Computed values

orthorhombic Hf-Ni compound Hf₃Ni₅ (Cmcm), (001) face by BEEF-vdW, on RPBE's structures → adsorption energy of H by BEEF-vdW -0.41 eV, adsorption energy of OH by BEEF-vdW -1.83 eV, adsorption energy of H less that of OH by BEEF-vdW 1.42 eV
hexagonal yttrium hafnium nitride YHf₃N₄ (P6₃/mmc) by r2SCAN meta-GGA → density 11.55 g/cm³, energy above competing phases 39 meV/atom, cohesive energy 7.20 eV/atom, states at Fermi level 0.28 per eV per atom
rhombohedral Y-Zn-In compound Y₄Zn₃In (R3̄m) by r2SCAN meta-GGA → density 5.84 g/cm³, energy above competing phases 17 meV/atom, cohesive energy 3.36 eV/atom, states at Fermi level 0.87 per eV per atom
BaCuS3 (P21/c) by r2SCANh → computed band gap 1.50 eV
cubic Sn₆SiO₈ (F4̄3m), (110) face by r2SCAN meta-GGA → adsorption energy of H on an anion -0.57 eV
monoclinic Ag₄In₃Ga(SeO₄)₈ (C2/m), (201̄) face by r2SCAN meta-GGA (remark: may be polar) → surface energy 0.87 J/m²
hexagonal ruthenium boride Ru₇B₃ (P6₃mc), (101̄0) face by GGA-PBEsol → surface energy 2.88 J/m²
Hf7Ti(CN2)16 (C2) by r2SCAN, harmonic → lowest optical phonon at Γ (negative if imaginary) by r2SCAN 56 cm⁻¹, highest phonon at Γ without the LO shift by r2SCAN 2308 cm⁻¹, lowest phonon among the waves that double the cell (negative if imaginary) by r2SCAN 23 cm⁻¹, most imaginary phonon (negative, or 0 if there is none) by r2SCAN 0 cm⁻¹, top of the phonon spectrum by r2SCAN 2308 cm⁻¹, mean phonon frequency by r2SCAN 607 cm⁻¹